Within PW6B95-D3(BJ)//ωB97X-D3(BJ), the gas-phase ligand exchange Si(CH3)3(N(CH3)2) + Si2H6 → SiH(CH3)3 + CH3N(CH3)SiH2SiH3 (remark: not checked against measurements) is found to have a ΔH‡(298 K) relative to separated reactants on the singlet surface of 112.1 kJ mol⁻¹. Within CCSD(T)//PBE0-D3(BJ), the gas-phase reaction Hf(MeCp)2Me(OMe) + NH3 → Hf(MeCp)2(NH2)(OMe) + CH4 (remark: not checked against measurements; the barrier from the reactants' complex may be much higher) is found to have a ΔH‡ (298 K), one step, relative to separated reactants of 99.3 kJ mol⁻¹.